cubic W (Im-3m), Cl interstitial at the 1/2⟨111⟩ edge dislocation, slip vector 1/2⟨111⟩ on (110), line sense along ⟨112⟩, one defect per 7.7 Å of dislocation length
functional: DFT-PBEsol
nearest-neighbor distance of Cl at the dislocation core: 2.3 Å
net charge of Cl at the dislocation core from Löwdin population analysis: 0.35 e
distance of the lowest-energy site from the dislocation core centre: 1.7 Å
percentage excess in Voronoi volume at its preferred site in the pristine core: 7.8 %

cubic Mo (Im-3m), 1/2⟨111⟩ screw dislocation with an Cl interstitial, b = 1/2⟨111⟩, line direction ⟨111⟩, defect spacing of 8.1 Å along the line
functional: DFT-PBEsol
nearest-neighbor distance of Cl at the dislocation core: 2.25 Å
net charge of Cl at the dislocation core from Löwdin population analysis: 0.50 e
distance of the lowest-energy site from the dislocation core centre: 1.4 Å
percentage excess in Voronoi volume at its preferred site in the pristine core: 2.8 %